DFT results

We ran DFT-r2SCAN on Mn incorporated on the In sublattice in indium arsenide (InAs) (12.5% Mn substitution) and found that its lattice constant a is 6.062 Å, its mean distance from the doped site to its 4 nearest neighbours is 2.520 Å and its change in volume per atom is -2.279 %.
When Pb substituting for In (site 3 of 3) in In6AlP7 (C2) (1 in 12) is calculated with DFT-r2SCAN, the lattice constant a is 13.11 Å, the lattice constant b is 5.881 Å, the lattice constant c is 9.293 Å, the mean distance from the doped site to its 4 nearest neighbours is 2.724 Å and the change in volume per atom is 1.671 %.
When K2P3 (Fddd, no. 70) is calculated with DFT-r2SCAN, the lattice constant a is 8.342 Å, the lattice constant b is 14.80 Å and the lattice constant c is 18.69 Å.
When Zr3Co4Ge4 (C2/m, no. 12) is calculated with DFT-r2SCAN, the lattice constant a is 7.618 Å, the lattice constant b is 12.89 Å and the lattice constant c is 3.829 Å.